Simulation summary

Within PBE, N substituting for Si in Si3C5 (P-43m) (1 in 12) (remark: doubtful) is found to have a total spin magnetic moment of the cell of 0.182 μB and a largest single-site spin moment (m_max) of 0.004 μB.
Within MACE-MPA-0 (machine-learned potential), NbWC (P3m1) (remark: without LO-TO splitting) is found to have a highest Γ-point phonon frequency of 446 cm-1.
Within PBE+D3(BJ), a sheet of α-SnO (P4/nmm) (1 layer) is found to have an ionisation energy of 5.40 eV. Experiment gives SnO (P4/nmm) an ionisation energy of 4.65 eV (film, p-type, measured in air, photoelectron spectroscopy in air).
Within optB88-vdW, Nb substituting for Ta in a sheet of TaIrTe4 (25% Nb) is found to have an ionisation energy of 4.57 eV.
Within LDA, the (100) surface of ZrO2 (P42/nmc) (9.0 Å film) is found to have an ionisation energy of 5.47 eV.
The (11-20) surface of Ge5SiC2 (P3m1) (7.2 Å film) was studied in PBEsol, where its mean nearest-neighbour distance equals 2.110 Å, its height difference between the highest and lowest nuclei in the film equals 7.024 Å and its shortest interatomic distance d_min equals 1.881 Å.
C2Ru (Pmmn) was studied in PBEsol, where its lowest zone-center optical phonon frequency (negative if imaginary) equals 125.9 cm-1.
AsLi4P3Zn4 (P-43m) was studied in WC, where its CBM effective mass equals 0.24 m_0.
Within PBE, the (11-20) surface of ZnHgSeTe (R3m) (8.8 Å film) is found to have a computed smallest direct gap of 1.042 eV.
A neutral N vacancy (next to 2 Hf, 2 Ti and 2 Zr) in Hf2N5Ti2Zr (C2/m) (supercell size: 30 atoms) was studied in r2SCAN, where its DOS near EF (about ±0.4 eV) equals 0.400 states/eV per atom.
The (11-20) surface of In2BPSb2 (P3m1) (6.3 Å film) was studied in r2SCAN+SOC, where its DOS near EF (about ±0.2 eV) equals 0.187 states/eV per atom.
Within LDA, a sheet of SnGeH is found to have an electron work function of 4.51 eV.
MoSeTe (P-6m2) (at a (0001) biaxial strain of +1%) was studied in rev-vdW-DF2, where its unit-cell parameter a equals 3.449 Å and its cell parameter along the c axis equals 13.47 Å.
Within PBEsol, Sc3BiO4S2 (Amm2) is found to have a formation energy from the elements of -2.47 eV atom⁻¹.
Within PBEsol, a neutral Sb vacancy in TlSbPBr (R3m) (28-atom cell) is found to have a DOS near EF (about ±0.4 eV) of 0.245 states/eV per atom.
Within PET-OMAD-S+D3(BJ) (machine-learned potential), a (110)-oriented surface of cubic GaP (thickness t = 15.6 Å) is found to have an E_surf of 1.20 J m⁻². As measured, the (110) surface of GaP (F-43m) has a surface energy of 1.9 J/m² (zinc-blende, (110) face).